First-principles data

[hybrid DFT (HSE06)] an O vacancy with added NH near the interface of amorphous HfO2 on amorphous InGaZn4O7, 0.2 Å into the amorphous HfO2 from interface 1 (remark: one site in one model; the passivant doesn't stay bonded at the defect; the defect moves or rebonds away from this site): spin-only total magnetic moment of the supercell, charge state +5 = 1 μB, largest Hirshfeld-projected spin on any one atom, an N atom, charge state +5 = 0.52 μB
[r2SCAN molecular dynamics] m-HfO₂(-111) fluorinated to 18.3 F atoms/nm², recoil ejection of HfF from the surface, kick away from the surface along its normal, on HfF as a whole, 4 Hf-O and 4 Hf-F anchoring bonds, Hf 2.02 Å below the topmost atom, 1.31 nm² cell, 0 K (remark: not checked against measurements; it probably comes clear as an ion, and the cost of making it neutral is counted; may be off, as the trajectory didn't conserve energy well): estimated outward kinetic energy Ek retained by HfF₃ after ejection by a recoil of 12.42 eV = 0.21 eV
[rev-vdW-DF2] elementary step cod* + O* → cyclo[CH₂CH₂CHCHCH₂CHCHCH]* + OH* on the Ir(100) surface, cod: 1,5-cyclooctadiene: TS C···H distance (bond cleavage) = 1.30 Å, d(H–O) at the transition state for the incipient bond = 1.27 Å, absolute value of the transition-state imaginary frequency, frozen slab = 1030 cm^-1, total net Bader charge of the adsorbed species in the TS geometry = -0.63 e, E_ZPE(TS) − E_ZPE(IS) = -0.14 eV
[DFT (r2SCAN)] near-interface O vacancy in HfSiO₄/Si(001), 2.7 Å into the amorphous HfSiO4 from interface 1, the upper (001) face of Si against HfSiO4, total charge +1, reaction: H in the O vacancy → the vacancy + H on a nearby anion (remark: one path at one site in one model; not checked against measurements): activation barrier in the forward direction = 1.92 eV